orthorhombic Pt6YCa5 [Cmmm]; DFT-r2SCAN; volume: 20.9 Å³ per atom
orthorhombic Ce2LiHO3 [Immm]; DFT-r2SCAN; mean Bader charge (Li): 0.87 e; mean Bader charge (Ce): 2.01 e; mean Bader charge (O): -1.40 e; mean Bader charge (H): -0.68 e
tetragonal RhMo2Ti2 [I4/mmm]; DFT-r2SCAN; interband ε2 (0.5 eV): 77; interband ε2 (0.75 eV): 52; interband ε2 (1 eV): 52; interband ε2 (1.25 eV): 43; interband ε2 (1.5 eV): 41; interband ε2 (2 eV): 35
cubic GaCuPt6 [Fm-3m]; DFT-r2SCAN; mean Bader charge (Pt): -0.25 e; mean Bader charge (Cu): 0.51 e; mean Bader charge (Ga): 0.99 e